| Formula | Space group | System | Method | EA (semi-local DFT) [eV] | Ionization potential (semilocal DFT) [eV] |
|---|---|---|---|---|---|
| monoclinic CdCu₂GeSeTe₃ | No. 8 | (001) facet | r²SCAN | 4.50 | 4.67 |